[r²SCAN+rVV10] FeNi2Se6 (space group #12): E_exf = 27.6 meV/Å^2, E_exfoliation = 100 meV atom⁻¹, single-layer electronic density of states at the Fermi energy = 0.15 per eV per atom, monolayer band overlap = 0.18 eV, work function W of the 2D sheet = 5.24 eV
[DFT (r2SCAN)] Ir2Al5 (space group P63/mmc), (10-10) surface, ending in half a plane of Al over Al: work function Φ = 4.36 eV
[hybrid DFT (HSE06)] KNa2YSi6O15 (space group Imma), Al on Si's site, site 16j at 0.17 0.15 0.47: (1-/0) acceptor level above the valence band = 1.50 eV, (1-/0) acceptor level below the conduction band = 5.21 eV
[r²SCAN+U+rVV10] TiBr2 (space group P-3m1): distance between the nearest titanium and bromine atoms = 2.71 Å
[DFT (r2SCAN)] zinc-blende GaAs (space group F-43m), Te on As's site next to Te on As's site: energy of the lowest-lying structure found with net charge +2 and pair distance 5.67 Å, referenced to the closest pair = -0.08 eV
[r²SCAN+U] Zn2VO(PO4)2 (space group I4cm), (310) surface, ending in O over O, O and ZnOP, from the bulk band edges: CBM depth below vacuum = 4.52 eV
[DFT (r2SCAN)] Mo4GaTe4Se4(111) slab (space group #216), top layer Ga, then Se, from the bulk band edges: CBM depth below vacuum = 5.11 eV
[hybrid DFT (HSE06)] baddeleyite (ZrO2), Ge-on-Zr substitution next to an O monovacancy (GeZr–VO): magnetic moment (q = +2) = 0 μ_B, magnetic moment (q = 0) = 0 μ_B, magnetic moment (q = -1) = 1 μ_B, magnetic moment (q = -2) = 0 μ_B